Calculated properties

a-In–Ga–Zn–O with cation ratio In:Ga:Zn = 1:4:1, Zn atom (bonded to 4 O; 3.51 Å from the defect) at interstitial H (charge -1; as H on metal; nearest metals Ga at 1.6 Å, Ga at 2.5 Å, In at 2.7 Å, Ga at 2.9 Å and Ga at 3.4 Å) / HSE06 on r2SCAN geometries (remark: such values missed their lab check; a learned potential made the glass; usually not the lowest form at this charge) / ⁶⁷Zn quadrupole coupling C_Q (eQV_zz/h) -27.2 MHz
low-density amorphous InGaZnO4 (5.53 g/cm³), Zn atom (with a share of the trapped electrons; neighbours O at 1.97, 2.17 and 2.19 Å; nearest metal Zn at 2.43 Å; 3.58 Å from the defect) at interstitial H (charge -1; as a hydroxyl; nearest metals Zn at 2.6 Å, In at 2.8 Å, Ga at 2.9 Å, Ga at 2.9 Å and In at 3.1 Å) / DFT (r2SCAN) (remark: such values missed their lab check; a learned potential made the glass; it may ionize in a larger cell; metals trap two of the electrons, and in HSE06 such forms are almost never as stable as charge +1) / ⁶⁷Zn quadrupole coupling C_Q (eQV_zz/h) -27.2 MHz / electric field gradient asymmetry parameter 0.22
a-In–Ga–Zn–O with cation ratio In:Ga:Zn = 2:1:2, Zn atom (bonded to 4 O; 2.40 Å from the defect) at interstitial H (charge -1; as a hydroxyl; nearest metals Zn at 2.4 Å, In at 2.5 Å, Zn at 2.7 Å, Zn at 2.7 Å and In at 2.9 Å) / LAK on r2SCAN geometries (remark: such values missed their lab check; a learned potential made the glass; metals trap two of the electrons, and in HSE06 such forms are almost never as stable as charge +1; includes a lasting rearrangement of the glass; the sign means little, as η is near 1) / ⁶⁷Zn quadrupole coupling C_Q (eQV_zz/h) -16.3 MHz
amorphous In-Zn-O with In:Zn = 1:5, Zn atom (bonded to 4 O; 2.40 Å from the defect) at interstitial H (charge +1; as a hydroxyl; nearest metals Zn at 2.4 Å, Zn at 2.5 Å, Zn at 2.5 Å, Zn at 2.6 Å and Zn at 2.7 Å) / DFT (r2SCAN) (remark: such values missed their lab check; a learned potential made the glass; includes a lasting rearrangement of the glass) / ⁶⁷Zn quadrupole coupling C_Q (eQV_zz/h) -16.3 MHz / electric field gradient asymmetry parameter 0.54
a-In–Ga–Zn–O with cation ratio In:Ga:Zn = 1:3:6, Zn atom (bonded to 4 O at 1.93 to 2.21 Å), defect-free, melt-quenched sample 3 / HSE06 on r2SCAN geometries (remark: such values missed their lab check; a learned potential made the glass) / ⁶⁷Zn quadrupole coupling C_Q (eQV_zz/h) 34.2 MHz
amorphous In-Ga-Zn oxide (In:Ga:Zn = 2:1:3), Zn atom (neighbours O at 1.89, 1.96 and 1.97 Å; H at 1.74 Å; nearest metal Zn at 2.96 Å; 1.74 Å from the defect) at an O vacancy holding one H (charge +1; as H on metal; the missing O was bonded to 2 In and 2 Zn; nearest metals In at 1.9 Å, Zn at 1.9 Å, In at 2.4 Å, Zn at 2.4 Å and Zn at 3.7 Å) / HSE06 on r2SCAN geometries (remark: such values missed their lab check; a learned potential made the glass) / ⁶⁷Zn quadrupole coupling C_Q (eQV_zz/h) 24.9 MHz / electric field gradient asymmetry parameter 0.76
amorphous In-Zn oxide (In:Zn = 2:1), Zn atom (bonded to 4 O; to 5 O without the defect; 2.29 Å from the defect) at an O vacancy holding two H (charge 0; as two H on metals; the missing O was bonded to 2 In and 2 Zn; nearest metals In at 2.1 Å, Zn at 2.2 Å, Zn at 2.3 Å, In at 2.3 Å and Zn at 3.3 Å) / DFT (r2SCAN) (remark: such values missed their lab check; a learned potential made the glass) / ⁶⁷Zn quadrupole coupling C_Q (eQV_zz/h) 25.1 MHz / electric field gradient asymmetry parameter 0.42
a-In–Ga–Zn–O with cation ratio In:Ga:Zn = 4:2:3, Zn atom (bonded to 4 O at 1.91 to 2.02 Å), defect-free, melt-quenched sample 1 / LAK on r2SCAN geometries (remark: such values missed their lab check; a learned potential made the glass) / ⁶⁷Zn quadrupole coupling C_Q (eQV_zz/h) -22.8 MHz
amorphous In-Ga-Zn oxide (In:Ga:Zn = 2:1:1), Zn atom (bonded to 5 O; to 4 O without the defect; 3.25 Å from the defect) at an O vacancy holding two H (charge +2; as one H on metal and a hydroxyl; the missing O was bonded to 1 In, 1 Ga and 2 Zn; nearest metals In at 1.8 Å, Zn at 2.0 Å, Zn at 2.2 Å, Ga at 2.4 Å and Zn at 3.6 Å) / DFT (r2SCAN) (remark: such values missed their lab check; a learned potential made the glass; the sign means little, as η is near 1) / ⁶⁷Zn quadrupole coupling C_Q (eQV_zz/h) -27.1 MHz / electric field gradient asymmetry parameter 0.95
amorphous In-Ga-Zn oxide (In:Ga:Zn = 5:1:6), Zn atom (bonded to 4 O; 3.15 Å from the defect) at an O vacancy (charge +2; the missing O was bonded to 2 In and 2 Zn; nearest metals Zn at 2.3 Å, In at 2.4 Å, Zn at 2.5 Å, In at 2.6 Å and Zn at 3.0 Å) / DFT (r2SCAN) (remark: such values missed their lab check; a learned potential made the glass) / ⁶⁷Zn quadrupole coupling C_Q (eQV_zz/h) 28.3 MHz / electric field gradient asymmetry parameter 0.67
a-In–Ga–Zn–O with cation ratio In:Ga:Zn = 1:2:1, Zn atom (bonded to 4 O; 3.90 Å from the defect) at an O vacancy holding one H (charge +1; as H on metal; the missing O was bonded to 1 In, 2 Ga and 1 Zn; nearest metals Ga at 1.8 Å, Ga at 2.1 Å, In at 2.2 Å, Zn at 2.4 Å and Zn at 3.6 Å) / DFT (r2SCAN) (remark: such values missed their lab check; a learned potential made the glass) / ⁶⁷Zn quadrupole coupling C_Q (eQV_zz/h) -22.1 MHz / electric field gradient asymmetry parameter 0.82
amorphous In-Zn-O with In:Zn = 1:1, Zn atom (bonded to 4 O; 3.54 Å from the defect) at an O vacancy (charge 0; the missing O was bonded to 2 In and 1 Zn; nearest metals In at 1.7 Å, Zn at 1.7 Å, In at 1.8 Å, Zn at 3.4 Å and Zn at 3.5 Å) / HSE06 on r2SCAN geometries (remark: such values missed their lab check; a learned potential made the glass) / ⁶⁷Zn quadrupole coupling C_Q (eQV_zz/h) 22.8 MHz